Simulation summary

When Gd2Rh4CdPb in No. 123 is calculated with r2SCAN, the density is 11.72 g/cm³, the energy above competing phases is 13 meV/atom, the cohesive energy is 4.79 eV/atom and the states at Fermi level is 0.38 per eV per atom.
When ThRh in Pnma is calculated with r2SCAN, the density is 11.96 g/cm³, the energy above competing phases is 28 meV/atom, the cohesive energy is 6.66 eV/atom and the states at Fermi level is 0.65 per eV per atom.